| compound | symmetry | system | theory | remark | ΔEf [eV/atom] | lab value |
|---|---|---|---|---|---|---|
| ordered CdS₀.₇₅Se₀.₂₅ | Pmn2₁, #31 | - | MS1 | doubtful: it includes the strain energy of another functional's geometry | -0.63 | - |
| NbSnPtS₆ | P3m1, #156 | - | r2SCAN+rVV10 | - | -0.76 | - |
| Hf2Nb7C6 | P1 | - | DFT (PBEsol) | - | -0.69 | - |
| Zr₂TiSe₃Te₃ | P3m1, #156 | - | r2SCAN meta-GGA | doubtful: it includes the strain energy of another functional's geometry | -1.24 | - |
| Ca2RuPtO6 | C2/m | - | DFT (PBEsol) | - | -1.80 | - |
| UGeTe | I4/mmm | - | MACE-MPA-0 (machine-learned potential) | - | -0.51 | - |
| Sn₃ZnTe₄ | R3̄m, #166 | - | r2SCAN meta-GGA | - | -0.23 | - |
| HfNbTe₄ | P3̄m1, #164 | - | r2SCAN+rVV10 | - | -0.72 | - |
| InYAl | P6̄2m, #189 | - | DFT (PBEsol) | - | -0.43 | - |
| Mg₂Pt₉Ni | P4/mmm, #123 | - | r2SCAN+rVV10 | - | -0.43 | - |
| In₃NbP₂Cl₂ | Fmm2, #42 | - | SevenNet-0 (machine-learned potential) | doubtful: it includes the strain energy of another functional's geometry | -0.35 | - |
| CdSr2MnO5 | Immm | - | r2SCAN meta-GGA | not the ground state | -2.21 | - |
| EuNi₄Sb₂ | I4/mcm, #140 | - | MACE-MPA-0 (machine-learned potential) | - | -0.40 | - |
| TiV2AlC2 | P63/mmc | - | MS1 | - | -0.66 | - |
| MoCu3 | Pmmn | - | r2SCAN meta-GGA | - | 0.37 | - |
| CoAg₂CuIn₂ | P3m1, #156 | - | DFT (PBEsol) | - | 0.12 | - |
| hexagonal CsNiF3 | P63/mmc | spins ferromagnetic | WC | doubtful: it includes the strain energy of another functional's geometry | -2.13 | - |
| SmS₂ | Pbcm, #57 | - | rVV10 | - | -1.70 | - |
| MgSn2PbTe4 | P2/m | - | BEEF-vdW | - | -0.43 | - |
| K₂SnBr₆ | I4/m, #87 | - | PET-OMat-S+D3(BJ) (machine-learned potential) | - | -1.49 | K2SnBr6 (phase not stated): formation enthalpy = -1218 kJ/mol, or -1.4026 eV/atom (298 K) |
| Hf₅ZrS₃ | R3, #146 | - | HSE06 hybrid DFT | - | -1.15 | - |
| cubic perovskite RbCdF₃ | - | - | r2SCAN meta-GGA | - | -2.71 | - |
| Ag₄CaBi₂ | C2/m, #12 | - | PET-MAD-S 1.6 (machine-learned potential) | - | -0.21 | - |
| ordered ZnS₀.₇₅Se₀.₂₅ | P4̄m2, #115 | - | MACE-MPA-0 (machine-learned potential) | - | -0.78 | - |